First-principles data

We ran PBEsol (partly with r2SCAN force constants) + T-matrix and Boltzmann transport on Bi on the Ga site (Bi_Ga) in wurtzite GaN (uncharged defects, mean over crystal directions) (remark: the same calculation in r2SCAN missed its lab check; rough, as it's largely extrapolated to long waves) and found that its lattice thermal conductivity κ_L (300 K, 1e21 defects/cm³) is 22.1 W/(m·K).
When the dissociation step *CH3C(C)C(C)CH3 → *CH3C(C)CCH3 + *C on the (0001) facet of Ru is calculated with rev-vdW-DF2 (remark: not checked against measurements), the Δ_rE for separately adsorbed species is 0.37 eV.